Calculated properties

DD-PBE0 on HSE06 geometries predicts that an Al<sub>Ga</sub>-N<sub>i</sub> pair in GaN (charge +1, spin 1, about Cs symmetry, nucleus: Ga with 4 N at 1.90 to 1.96 Å, 1.96 Å from the atom with the most spin, mean of 2 alike) has a C<sub>Q</sub>(⁶⁹Ga) of 47.0 MHz and a site spin magnetisation (Voronoi-cell integration) of 0.032 electrons.
HSE06 hybrid DFT predicts that a Zn<sub>In</sub> center in InGaZnO<sub>4</sub> in P2/m (Ga and Zn ordered in rows, charge +1, spin 1, on the In site with 6 O at a mean 2.19 Å, about Cs symmetry, nucleus: Ga with 5 O at 1.87 to 2.16 Å, 3.92 Å from the atom with the most spin) has a C<sub>Q</sub>(⁶⁹Ga) of -7.97 MHz, an asymmetry parameter η of 0.86, a site spin magnetisation (Voronoi-cell integration) of -0.002 electrons, a s-orbital spin population in the atom's PAW sphere of -0.001 electrons, an integrated p spin density inside the atomic PAW sphere of -0.001 electrons and a N<sub>d</sub>↑ − N<sub>d</sub>↓ in the atom's PAW sphere of 0.001 electrons.
HSE06 hybrid DFT gives a Fe<sub>Ga</sub>-H<sub>i</sub> pair in beta-Ga<sub>2</sub>O<sub>3</sub> (charge +1, spin 5/2, on the Ga site with 6 O at a mean 2.00 Å, about Cs symmetry, nucleus: Ga with 4 O at 1.83 to 1.85 Å, 3.31 Å from the atom with the most spin, mean of 2 alike) a C<sub>Q</sub>(⁶⁹Ga) of 14.9 MHz, an asymmetry parameter η of 0.46, a site spin magnetisation (Voronoi-cell integration) of 0.006 electrons, a s-orbital spin population in the atom's PAW sphere of 0.002 electrons, an integrated p spin density inside the atomic PAW sphere of 0.003 electrons and a N<sub>d</sub>↑ − N<sub>d</sub>↓ in the atom's PAW sphere of 0.003 electrons.